Calculated properties

β-gallium selenide (uniaxially strained by -1% along [0001]) was studied in rev-vdW-DF2, where its optical transition energy (median) equals 4.303 eV, its E_strain equals 0.387 meV/atom and its longitudinal stress in uniaxial tension (+) or compression (−) equals -0.346 GPa.